First-principles data

Q: What does LAK on r²SCAN geometries give for an O atom (bonded to 3 Ga; 3.17 Å from the defect) at interstitial H (charge +1; as a hydroxyl; nearest metals Ga at 2.5 Å, Ga at 2.6 Å, Ga at 2.8 Å, Ga at 2.9 Å and In at 3.1 Å) in amorphous In-Ga-O with In:Ga = 1:2 (remark: such values missed their lab check; a learned potential made the glass; includes a lasting rearrangement of the glass)?
A: The NQCC C_Q for ¹⁷O is 5.65 MHz.

Task: estimate the r²SCAN result for an O atom (bonded to 1 In and 3 Zn; 2.95 Å from the defect) at interstitial H (charge -1; as H on metal; nearest metals Zn at 1.7 Å, Zn at 1.7 Å, Zn at 2.5 Å, Zn at 2.7 Å and In at 3.0 Å) in amorphous phase of In-Ga-Zn-O with 2:1:3 cation stoichiometry (remark: such values missed their lab check; a learned potential made the glass; usually not the lowest form at this charge; includes a lasting rearrangement of the glass).
Answer: NQCC C_Q for ¹⁷O 3.33 MHz and EFG asymmetry parameter η 0.49

Q: What does HSE06 on r²SCAN geometries give for an O atom (neighbours In at 2.17 Å (which has 5 O), In at 2.27 Å (5 O), In at 2.28 Å (6 O), In at 2.39 Å (5 O); 2.44 Å from the defect) at interstitial H (charge -1; as H on metal; nearest metals In at 1.8 Å, In at 2.1 Å, In at 2.8 Å, In at 2.9 Å and In at 3.5 Å) in amorphous In-Ga-O with In:Ga = 3:1 (remark: such values missed their lab check; a learned potential made the glass; usually not the lowest form at this charge)?
A: The NQCC C_Q for ¹⁷O is 2.52 MHz and the EFG asymmetry parameter η is 0.78.

Task: estimate the HSE06 on r²SCAN geometries result for an O atom (bonded to 3 In and 1 Ga; 2.76 Å from the defect) at an O vacancy holding one H (charge +1; as H on metal; the missing O was bonded to 3 In; nearest metals In at 2.0 Å, In at 2.1 Å, In at 2.3 Å, Zn at 2.8 Å and Ga at 3.3 Å) in amorphous In-Ga-Zn oxide (In:Ga:Zn = 3:1:1) (remark: such values missed their lab check; a learned potential made the glass; includes a lasting rearrangement of the glass).
Answer: NQCC C_Q for ¹⁷O 3.12 MHz